Simulation summary

crystal & system & method & remark & energy of formation from the perovskites, 0.875 CaTiO$_{3}$ + 0.125 SrZrO$_{3}$ [meV per formula unit] \\
\hline
(Sr, Zr) co-substituted perovskite CaTiO$_{3}$ (1 Sr on Ca sites and 1 Zr on Ti sites per 8 formula units) & 1 SQS cell, stress = 0 & HSE06 on r²SCAN+rVV10 geometries & not checked against measurements; the perovskite cell's tilts and polarity may come from its cation order & 59.0 \\